Calculated properties

LC-ωPBE-D3(BJ)/SMD//B3LYP-D4 predicts that the aqueous cleavage of the B-N bond of B(OH)2-NHB(NH2)2 (a cluster model of boron nitride) by water (+3 explicit H2O, pure H2O, associative) (remark: this method missed its lab check; in ωB97M-V/SMD it lies below a neighboring minimum, so is no barrier from that side) has a G_rel of the 1st TS (forming B–O bond, 25 °C, zero at separated reactants) of 60.1 kJ/mol.